DFT results

compound  space group  theory  remark  energy of mixing from Sr2SnO2S2 and Sr2SnO2Se2 in the C2/m structure [meV/atom]
O$_{2}$SSeSnSr$_{2}$  Cm, No. 8  HSE  doubtful: it includes the strain energy of another functional's geometry  3.875